Calculated properties

- Co adatom on free-standing graphene with a 21.8° tilt grain boundary of pentagon-heptagon pairs, at the transition state for passing through: r²SCAN+rVV10 distance from the sheet's mid-plane 0.19 Å, Bader charge of Co 0.73 e, Hirshfeld moment of Co 1.00 μB, net spin moment 1 μB, shortest Co-C distance 1.66 Å, deformation energy of the sheet 5.61 eV
- one He atom on free-standing monolayer h-BN with a four-atom hole (one N and its three neighbours) whose 6 rim atoms are replaced by O, in its physisorption well: r²SCAN+rVV10 distance from the sheet's mid-plane 1.90 Å, lateral distance from the defect's centre 0.01 Å, Bader charge of He -0.01 e, shortest distance from the guest He to the sheet's O 3.17 Å, largest displacement of an atom of the sheet 0.01 Å, net spin moment 0.00 μB
- Co adatom on free-standing 1H-MoSe2 monolayer with a Mo monovacancy, at its deepest site: r²SCAN+rVV10 distance from the sheet's mid-plane 0.00 Å, Bader charge of Co 0.55 e, Hirshfeld moment of Co 1.02 μB, net spin moment 3 μB, shortest Co-Se distance 2.41 Å
- Cr single atom on free-standing 1H-phase MoS2 monolayer with one Nb dopant occupying one Mo site, at the transition state for passing through: r²SCAN+rVV10 distance from the sheet's mid-plane 0.44 Å, Bader charge of Cr 0.88 e, Hirshfeld moment of Cr 1.15 μB, net spin moment 1 μB, shortest Cr-S distance 2.23 Å, shortest Cr-Mo distance 2.24 Å
- one Ga atom on a free-standing 1H-NbS2 monolayer with a top-bottom S vacancy pair at the closest possible separation, where it lands: rev-vdW-DF2 (remark: the same calculation in r2SCAN+rVV10 missed its lab check) distance from the sheet's mid-plane 2.09 Å
- one Mn atom on unsupported monolayer h-BN with a hole formed by removing one N and its three neighbours, its 6 rim atoms each bonded to one H, where it lands: r²SCAN+rVV10 (remark: this method missed its lab check) distance from the sheet's mid-plane 3.20 Å
- one Pb atom on a free-standing 1H-WS2 monolayer with a top-bottom S vacancy pair at the closest possible separation, where it lands: r²SCAN+rVV10 (remark: this method missed its lab check) distance from the sheet's mid-plane 2.55 Å
- single V atom on S-deficient freestanding monolayer 1T-HfS2, with a closest pair of S atoms removed from the top and bottom surfaces, at the transition state for passing through: r²SCAN+rVV10 distance from the sheet's mid-plane 0.01 Å, Bader charge of V 0.78 e, shortest V-S distance 2.45 Å, shortest V-Hf distance 2.80 Å, deformation energy of the sheet 1.68 eV